DFT results

PET-MAD-S 1.6 (machine-learned potential) predicts that SrAl4S7 in C2/c (+2% strain along [010], no Poisson relaxation) has an E_strain of 1.961 meV per atom and an axial stress under uniaxial loading (tensile positive) of 1.285 GPa. rev-vdW-DF2 predicts that Ga2SeS in R3m (+1% (0001) biaxial strain) has an E_strain of 1.479 meV per atom and an average in-plane stress (tensile positive) of 1.131 GPa. DFT (PBEsol) predicts that wurtzite BP ((10-10) plane strained biaxially by +1.5%, remaining dimensions unchanged) has an E_strain of 7.241 meV per atom and an average in-plane stress (tensile positive) of 6.551 GPa. DFT (PBEsol) predicts that Cs3Bi2Br9 perovskite ((0001) plane strained biaxially by +3%, remaining dimensions unchanged) has an E_strain of 4.727 meV per atom and an average in-plane stress (tensile positive) of 0.594 GPa. rVV10 gives WMo2Se2Te4 in P-6m2 ((0001) plane strained biaxially by -4.5%, remaining dimensions unchanged) an E_strain of 56.95 meV per atom and an average in-plane stress (tensile positive) of -8.824 GPa. optB88-vdW gives Sr2SeH2 in I4/mmm (+4.5% shear strain between [110] and [001]) an E_strain of 2.279 meV per atom and a shear stress σ_s of 0.812 GPa. PET-OMat-S (machine-learned potential) predicts that L12 Fe3Ga (-1% (001) biaxial strain) has an E_strain of 0.762 meV per atom and an average in-plane stress (tensile positive) of -1.149 GPa. DFT-LDA predicts that half-Heusler YPdSb in F-43m (-3.6% biaxial strain in the (001) plane, other dimensions held) has an E_strain of 49.42 meV per atom and an average in-plane stress (tensile positive) of -10.71 GPa. GFN1-xTB (tight binding) gives GaAl3PAs3 in Cm (-1% (010) biaxial strain) an E_strain of 1.710 meV per atom and an average in-plane stress (tensile positive) of -1.253 GPa. r2SCAN+D3(BJ) gives Li2LaAlO4 in I-42m (+2.4% biaxial strain in the (110) plane) an E_strain of 7.064 meV per atom and an average in-plane stress (tensile positive) of 4.059 GPa. PET-OMat-S+D3(BJ) (machine-learned potential) predicts that LiNbO2 in P63/mmc (+2% (10-10) biaxial strain) has an E_strain of 7.967 meV per atom and an average in-plane stress (tensile positive) of 6.271 GPa. r2SCAN meta-GGA predicts that Li3Tl2Br5 in C2/m (+1% biaxial strain in the (001) plane, other dimensions held) has an E_strain of 0.830 meV per atom and an average in-plane stress (tensile positive) of 0.469 GPa.